First-principles data

## anti-B-sesquioxide-type magnesium nitride in C2/m, no. 12, bands: hse06, direction: fastest, kelvin: 600, field: 100, length: 50
ensemble Monte Carlo (on r2SCAN's valleys corrected by HSE06) results
electron peak velocity v_peak at 600 K: 2.20 10⁷ cm/s
E-field to attain 90% of max. electron velocity (600 K): 220 kV/cm
threshold field Eth for peak electron velocity at 600 K: 290 kV/cm
relative decrease in electron velocity between the peak-velocity field and twice that field at 600 K: 34 %
electron drift velocity vd (E = 100 kV/cm, T = 600 K): 1.06 10⁷ cm/s
ensemble-averaged electron energy at a field of 100 kV/cm and a lattice temperature of 600 K: 0.105 eV

## antifluorite Mg2Ge in Fm-3m
DFT (r2SCAN) results
volume per atom: 21 Å3/atom

## BaLuYTiO6 in Pc, no. 7
hybrid DFT (HSE06) results
calculated minimum direct band gap: 4.83 eV

## CsRbNi2Cr3O12 in P213, no. 198
r2SCAN+U results
K0: 56 GPa